First-principles data

glassy Si4O5N2, reaction Si-N + H2 → Si-H + H-N of one molecule with one Si-N bond, N bound to 3 Si is displaced from Si with 2 O and 2 N ligands, at a single representative 1.73 Å bond forming Si–N–Si angles of 131° and 131° / transition-state theory on r²SCAN+rVV10 (remark: not checked against measurements; a learned potential made the glass; rough, as the saddle's unstable mode wasn't resolved; the attacked bond doesn't fully break; a higher saddle may lie on the way; no tunnelling or back reaction) / lg A at 900 °C (prefactor A in s⁻¹, incl. ZPVE contribution) 10.4
glassy Al2SiO5, reaction Al-O + HCl → Al-Cl + H-O of one molecule with one Al-O bond, at one representative 1.75 Å Al–O bond, attacked Al coordinated by 4 O, leaving O by 1 Si and 2 Al at 116° and 150° to that bond / transition-state theory on r²SCAN+rVV10 (remark: not checked against measurements; a learned potential made the glass; the attacked bond doesn't fully break; a higher saddle may lie on the way; no tunnelling or back reaction) / lg A at 25 °C (prefactor A in s⁻¹, incl. ZPVE contribution) 14.0 / lg A at 400 °C (prefactor A in s⁻¹, incl. ZPVE contribution) 13.5 / lg A at 900 °C (prefactor A in s⁻¹, incl. ZPVE contribution) 13.3
glassy Y2Si2O7, reaction Si-O + NH3 → Si-NH2 + H-O of one molecule with one Si-O bond, at one 1.61 Å bond of the attacked SiO4 unit, selected for low transition-state energy, the leaving O bound to 1 Si and 2 Y at 120° and 130° from the bond / transition-state theory on r²SCAN+rVV10 (remark: not checked against measurements; a learned potential made the glass; other bonds change too; includes the molecule's move from another atom, where it may react more easily; rough, as the saddle's unstable mode wasn't resolved; the attacked bond doesn't fully break; a higher saddle may lie on the way; no tunnelling or back reaction) / lg A at 25 °C (prefactor A in s⁻¹, incl. ZPVE contribution) 13.4 / lg A at 400 °C (prefactor A in s⁻¹, incl. ZPVE contribution) 13.0 / lg A at 900 °C (prefactor A in s⁻¹, incl. ZPVE contribution) 12.9
amorphous hydrogenated silicon carbide (a-SiC:H) containing 42 at.% hydrogen (Si40C44H60 model), reaction Si-C + CH3OH → Si-OCH3 + H-C of one molecule with one Si-C bond, for cleavage of one typical Si–C bond of length 1.89 Å, Si center bound to 4 C, departing C bound to 2 H and 2 Si, angles at C of 105°, 107° and 115° to the bond / transition-state theory on r²SCAN+rVV10 (remark: not checked against measurements; the glass is a bond-switching model; the highest of 2 saddles; rough, as the saddle's unstable mode wasn't resolved; a higher saddle may lie on the way; no tunnelling or back reaction) / lg A at 25 °C (prefactor A in s⁻¹, incl. ZPVE contribution) 12.4 / log₁₀ k (k in s⁻¹, from the reactant complex, 400 °C) -11.8 / base-10 logarithm of the per-bond reaction rate in s⁻¹ under equilibrium with the gas phase (p = 1 bar, T = 400 °C) -21.7 / lg A at 400 °C (prefactor A in s⁻¹, incl. ZPVE contribution) 12.1 / log₁₀ k (k in s⁻¹, from the reactant complex, 900 °C) -1.7 / base-10 logarithm of the per-bond reaction rate in s⁻¹ under equilibrium with the gas phase (p = 1 bar, T = 900 °C) -10.8
hydrogenated amorphous silicon, with 10% H (modelled as H12Si108), reaction Si-H + HBr → Si-Br + H2 of one molecule with one Si-H bond, at one 1.49 Å bond picked for a low transition state, with the attacked Si bonded to H at 1.49, Si at 2.32, Si at 2.32 and Si at 2.35 Å, and the leaving H to 1 Si / transition-state theory on r²SCAN+rVV10 (remark: not checked against measurements; a learned potential made the glass; other bonds change too; the highest of 3 saddles; a higher saddle may lie on the way; no tunnelling or back reaction) / lg A at 25 °C (prefactor A in s⁻¹, incl. ZPVE contribution) 13.2 / log₁₀ k (k in s⁻¹, from the reactant complex, 400 °C) 11.5 / lg A at 400 °C (prefactor A in s⁻¹, incl. ZPVE contribution) 12.8 / log₁₀ k (k in s⁻¹, from the reactant complex, 900 °C) 12.0 / lg A at 900 °C (prefactor A in s⁻¹, incl. ZPVE contribution) 12.7
fluorosilicate glass (SiOF) with 7% F (modelled as Si36F8O68), reaction Si-O + H2S → Si-SH + H-O of one molecule with one Si-O bond, at one 1.62 Å bond picked for a low transition state, with the attacked Si bonded to 1 F and 3 O, and the leaving O to 2 Si at an angle of 122° to the bond / transition-state theory on r²SCAN+rVV10 (remark: not checked against measurements; the glass is a bond-switching model; no tunnelling or back reaction) / lg A at 25 °C (prefactor A in s⁻¹, incl. ZPVE contribution) 13.2 / log₁₀ k (k in s⁻¹, from the reactant complex, 400 °C) 2.1 / base-10 logarithm of the per-bond reaction rate in s⁻¹ under equilibrium with the gas phase (p = 1 bar, T = 400 °C) -5.1 / lg A at 400 °C (prefactor A in s⁻¹, incl. ZPVE contribution) 12.4 / log₁₀ k (k in s⁻¹, from the reactant complex, 900 °C) 6.3 / base-10 logarithm of the per-bond reaction rate in s⁻¹ under equilibrium with the gas phase (p = 1 bar, T = 900 °C) -0.6
a-SiO2 with OH:Si = 1:6 (Si36O75H6 cell), reaction Si-OH + HBr → Si-Br + H2O of one molecule with one Si-OH bond, at a representative 1.61 Å Si–O bond, with the attacked Si coordinated by 4 O, and the leaving O by 1 H and 1 Si at 120° to that bond / transition-state theory on r²SCAN+rVV10 (remark: not checked against measurements; the glass is a bond-switching model; rough, as the saddle's unstable mode wasn't resolved; leaves out any barrier to the bond's final parting; no tunnelling or back reaction) / lg A at 25 °C (prefactor A in s⁻¹, incl. ZPVE contribution) 11.9 / log₁₀ k (k in s⁻¹, from the reactant complex, 400 °C) 11.0 / base-10 logarithm of the per-bond reaction rate in s⁻¹ under equilibrium with the gas phase (p = 1 bar, T = 400 °C) -3.1 / lg A at 400 °C (prefactor A in s⁻¹, incl. ZPVE contribution) 11.9 / log₁₀ k (k in s⁻¹, from the reactant complex, 900 °C) 11.4 / base-10 logarithm of the per-bond reaction rate in s⁻¹ under equilibrium with the gas phase (p = 1 bar, T = 900 °C) 0.0
amorphous silicon oxycarbide with 9% C and no H (modelled as Si42C10O64), reaction Si-O + HBr → Si-Br + H-O of one molecule with one Si-O bond, at one 1.65 Å bond picked for a low transition state, with the attacked Si bonded to 3 O and 1 C, and the leaving O to 2 Si at an angle of 92° to the bond / transition-state theory on r²SCAN+rVV10 (remark: not checked against measurements; the glass is a bond-switching model; the highest of 2 saddles; no tunnelling or back reaction) / lg A at 900 °C (prefactor A in s⁻¹, incl. ZPVE contribution) 12.5
glassy As2Se3, reaction As-As + HCl → As-Cl + H-As of one molecule with one As-As bond, d(As–As) = 2.48 Å for a single typical bond, attacked As: 2 Se, 1 As, leaving As: 2 Se, 1 As, at 97/102° to the bond / transition-state theory on r²SCAN+rVV10 (remark: not checked against measurements; a learned potential made the glass; the attacked bond doesn't fully break; no tunnelling or back reaction) / lg A at 900 °C (prefactor A in s⁻¹, incl. ZPVE contribution) 13.6
bridged organosilica glass (SiCOH) with 25% CH2 and 75% O bridges (simulated as Si32C16O48H32), reaction Si-C + H2S → Si-SH + H-C of one molecule with one Si-C bond, one bond chosen for product stability, 1.9 Å long, coordination 1 O + 3 C at the attacked Si and 2 H + 2 Si at the leaving C, angles to the bond at that C 108°, 109°, 117° / transition-state theory on r²SCAN+rVV10 (remark: not checked against measurements; the glass is a bond-switching model; no tunnelling or back reaction) / lg A at 900 °C (prefactor A in s⁻¹, incl. ZPVE contribution) 13.4
amorphous SiOₓ with x = 1.75 (modelled as Si40O70), reaction Si-Si + HBr → Si-Br + H-Si of one molecule with one Si-Si bond, at one 2.32 Å bond picked as typical, with the attacked Si bonded to 3 O and 1 Si, and the leaving Si to 2 O and 2 Si at angles of 106°, 106° and 117° to the bond / transition-state theory on r²SCAN+rVV10 (remark: not checked against measurements; the glass is a bond-switching model; other bonds change too; no tunnelling or back reaction) / lg A at 900 °C (prefactor A in s⁻¹, incl. ZPVE contribution) 12.7
glassy HfSiO4, reaction Hf-O + CH3OH → Hf-OCH3 + H-O of one molecule with one Hf-O bond, at one representative 2.11 Å Hf–O bond, attacked Hf coordinated by 6 O, leaving O by 1 Si and 2 Hf at 92° and 135° to that bond / transition-state theory on r²SCAN+rVV10 (remark: not checked against measurements; a learned potential made the glass; other bonds change too; the attacked bond doesn't fully break; no tunnelling or back reaction) / lg A at 25 °C (prefactor A in s⁻¹, incl. ZPVE contribution) 14.1 / lg A at 400 °C (prefactor A in s⁻¹, incl. ZPVE contribution) 13.7 / lg A at 900 °C (prefactor A in s⁻¹, incl. ZPVE contribution) 13.6
amorphous GeSe2, reaction Ge-Se + H2S → Ge-SH + H-Se of one molecule with one Ge-Se bond, at one 2.39 Å bond picked as typical, with the attacked Ge bonded to 4 Se, and the leaving Se to 1 Se and 1 Ge at an angle of 102° to the bond / transition-state theory on r²SCAN+rVV10 (remark: not checked against measurements; a learned potential made the glass; the highest of 3 saddles; no tunnelling or back reaction) / lg A at 25 °C (prefactor A in s⁻¹, incl. ZPVE contribution) 13.4 / log₁₀ k (k in s⁻¹, from the reactant complex, 400 °C) 8.0 / lg A at 400 °C (prefactor A in s⁻¹, incl. ZPVE contribution) 12.9 / log₁₀ k (k in s⁻¹, from the reactant complex, 900 °C) 9.9 / lg A at 900 °C (prefactor A in s⁻¹, incl. ZPVE contribution) 12.7
phosphosilicate glass with one P to eight Si (modelled as Si32P4O74), reaction Si-O + H2S → Si-SH + H-O of one molecule with one Si-O bond, at one 1.63 Å bond picked for a low transition state, with the attacked Si bonded to 4 O, and the leaving O to 2 Si at an angle of 127° to the bond / transition-state theory on r²SCAN+rVV10 (remark: not checked against measurements; the glass is a bond-switching model; no tunnelling or back reaction) / lg A at 900 °C (prefactor A in s⁻¹, incl. ZPVE contribution) 12.1
amorphous sp²-bonded BN, reaction B-N + HBr → B-Br + H-N of one molecule with one B-N bond, at one 1.44 Å bond picked as typical, with the attacked B bonded to 3 N, and the leaving N to 3 B at angles of 110° and 119° to the bond / transition-state theory on r²SCAN+rVV10 (remark: not checked against measurements; the glass is a bond-switching model; the highest of 3 saddles; no tunnelling or back reaction) / lg A at 25 °C (prefactor A in s⁻¹, incl. ZPVE contribution) 13.1 / log₁₀ k (k in s⁻¹, from the reactant complex, 400 °C) -4.8 / base-10 logarithm of the per-bond reaction rate in s⁻¹ under equilibrium with the gas phase (p = 1 bar, T = 400 °C) -16.3 / lg A at 400 °C (prefactor A in s⁻¹, incl. ZPVE contribution) 12.6 / log₁₀ k (k in s⁻¹, from the reactant complex, 900 °C) 2.4 / base-10 logarithm of the per-bond reaction rate in s⁻¹ under equilibrium with the gas phase (p = 1 bar, T = 900 °C) -7.2
borophosphosilicate glass with three B and two P to 14 Si (modelled as Si28B6P4O75), reaction Si-O + HCl → Si-Cl + H-O of one molecule with one Si-O bond, at one 1.61 Å bond picked as typical, with the attacked Si bonded to 4 O, and the leaving O to 2 Si at an angle of 150° to the bond / transition-state theory on r²SCAN+rVV10 (remark: not checked against measurements; the glass is a bond-switching model; no tunnelling or back reaction) / lg A at 25 °C (prefactor A in s⁻¹, incl. ZPVE contribution) 10.8 / log₁₀ k (k in s⁻¹, from the reactant complex, 400 °C) -3.5 / base-10 logarithm of the per-bond reaction rate in s⁻¹ under equilibrium with the gas phase (p = 1 bar, T = 400 °C) -7.5 / lg A at 400 °C (prefactor A in s⁻¹, incl. ZPVE contribution) 11.1 / log₁₀ k (k in s⁻¹, from the reactant complex, 900 °C) 2.8 / base-10 logarithm of the per-bond reaction rate in s⁻¹ under equilibrium with the gas phase (p = 1 bar, T = 900 °C) -2.2
silicon-rich hydrogenated amorphous silicon nitride (SiN:H) with 13% H (modelled as Si52N56H16), reaction Si-Si + HCl → Si-Cl + H-Si of one molecule with one Si-Si bond, at one 2.43 Å bond picked for a low transition state, with the attacked Si bonded to 3 N and 1 Si, and the leaving Si to 1 H, 2 N and 1 Si at angles of 106°, 110° and 117° to the bond / transition-state theory on r²SCAN+rVV10 (remark: not checked against measurements; the glass is a bond-switching model; the highest of 2 saddles; the attacked bond doesn't fully break; a higher saddle may lie on the way; no tunnelling or back reaction) / lg A at 25 °C (prefactor A in s⁻¹, incl. ZPVE contribution) 13.6 / log₁₀ k (k in s⁻¹, from the reactant complex, 400 °C) 3.8 / base-10 logarithm of the per-bond reaction rate in s⁻¹ under equilibrium with the gas phase (p = 1 bar, T = 400 °C) -0.3 / lg A at 400 °C (prefactor A in s⁻¹, incl. ZPVE contribution) 13.1 / log₁₀ k (k in s⁻¹, from the reactant complex, 900 °C) 7.6 / base-10 logarithm of the per-bond reaction rate in s⁻¹ under equilibrium with the gas phase (p = 1 bar, T = 900 °C) 2.3
glassy Hf2Si2O5N2, reaction Si-N + H2 → Si-H + H-N of one molecule with one Si-N bond, at one 1.68 Å bond picked as typical, with the attacked Si bonded to 2 O and 2 N, and the leaving N to 2 Si and 1 Hf at angles of 126° and 134° to the bond / transition-state theory on r²SCAN+rVV10 (remark: not checked against measurements; a learned potential made the glass; the attacked bond doesn't fully break; a higher saddle may lie on the way; no tunnelling or back reaction) / lg A at 25 °C (prefactor A in s⁻¹, incl. ZPVE contribution) 12.3 / lg A at 400 °C (prefactor A in s⁻¹, incl. ZPVE contribution) 11.9 / lg A at 900 °C (prefactor A in s⁻¹, incl. ZPVE contribution) 11.7
amorphous SiOCN network in which 11% of the atoms are hydrogen (simulation cell Si40O40N18C10H14), reaction Si-O + CH3OH → Si-OCH3 + H-O of one molecule with one Si-O bond, representative scissile bond of 1.64 Å, attacked Si center bearing 2 O and 2 C, departing O 2-fold coordinated by Si with a bond angle of 120° / transition-state theory on r²SCAN+rVV10 (remark: not checked against measurements; the glass is a bond-switching model; other bonds change too; the attacked bond doesn't fully break; no tunnelling or back reaction) / lg A at 900 °C (prefactor A in s⁻¹, incl. ZPVE contribution) 10.3
glassy In2O3, reaction In-O + NH3 → In-NH2 + H-O of one molecule with one In-O bond, one scissile bond of 2.1 Å picked for a low-energy TS, attacked In centre bearing 5 O, departing O bearing 4 In at 109°, 122° and 123° to the scissile bond / transition-state theory on r²SCAN+rVV10 (remark: not checked against measurements; a learned potential made the glass; other bonds change too; includes the molecule's move from another atom, where it may react more easily; leaves out any barrier to the bond's final parting; no tunnelling or back reaction) / lg A at 25 °C (prefactor A in s⁻¹, incl. ZPVE contribution) 14.9 / lg A at 400 °C (prefactor A in s⁻¹, incl. ZPVE contribution) 13.9 / lg A at 900 °C (prefactor A in s⁻¹, incl. ZPVE contribution) 13.6
amorphous carbon-doped silicon oxide (SiCOH) with a methyl/Si molar ratio of unity (represented by Si22C22O33H66), reaction Si-O + CH3OH → Si-OCH3 + H-O of one molecule with one Si-O bond, representative scissile bond of 1.63 Å, attacked Si center bearing 3 O and 1 C, departing O 2-fold coordinated by Si with a bond angle of 148° / transition-state theory on r²SCAN+rVV10 (remark: not checked against measurements; the glass is a bond-switching model; no tunnelling or back reaction) / lg A at 25 °C (prefactor A in s⁻¹, incl. ZPVE contribution) 13.2 / log₁₀ k (k in s⁻¹, from the reactant complex, 400 °C) -1.5 / base-10 logarithm of the per-bond reaction rate in s⁻¹ under equilibrium with the gas phase (p = 1 bar, T = 400 °C) -7.5 / lg A at 400 °C (prefactor A in s⁻¹, incl. ZPVE contribution) 12.3 / log₁₀ k (k in s⁻¹, from the reactant complex, 900 °C) 4.1 / base-10 logarithm of the per-bond reaction rate in s⁻¹ under equilibrium with the gas phase (p = 1 bar, T = 900 °C) -2.6